Simulation summary

r2SCAN+rVV10 gives the etch step (*Si)(*SiH)2SiH + H2(g) → (*Si)(*SiH)SiH2 + *SiH2 (H2 breaking the Si-Si chain bond) on Si(110), with one H on each top Si atom (1.25 nm² cell) a zero-point contribution to the activation barrier measured from the adsorbed reactant of 0.00 eV, a ZPE correction to the transition-state energy relative to the separated reactants of 0.04 eV, a ZPE correction to the reactant adsorption energy of 0.03 eV and a ΔE_ZPE for forming the product from the separated reactants of 0.16 eV.

r2SCAN+rVV10 predicts that the reaction SiH4(g) → SiH3* + H* (dissociative adsorption) at the two atoms of one dimer (bare Si and bare Si) on bare Si(001)-2×1 surface with one Ge atom occupying the closest equivalent top-layer position that has no bond to the site (2.36 nm² surface cell) has a ZPE contribution to the surface reaction barrier E_a, referenced to the adsorbed reactant of -0.02 eV, a zero-point energy correction to the transition-state energy relative to the separated reactants of 0.02 eV, a zero-point energy correction to the adsorption energy before reaction of 0.04 eV and a difference in zero-point energy between the product and the separated reactants (product minus reactants) of 0.06 eV.

r2SCAN+rVV10 gives the etch step (*O)3SiF + H2O(g) → (*O)2SiF(OH) + *OH (H2O breaking the Si-O back bond) on amorphous SiO2 with 1.4 free OH per nm² (at the Si that starts bonded to F at 1.58, O at 1.62, O at 1.64 and O at 1.66 Å, whose 1.66 Å bond breaks, 1.45 nm² cell) (remark: one patch of a glass that a learned potential made; one site of one small amorphous model; the surface is metastable, as it has a lower form) a zero-point contribution to the activation barrier measured from the adsorbed reactant of -0.05 eV, a ZPE correction to the transition-state energy relative to the separated reactants of 0.04 eV, a ZPE correction to the reactant adsorption energy of 0.09 eV and a ΔE_ZPE for forming the product from the separated reactants of 0.13 eV.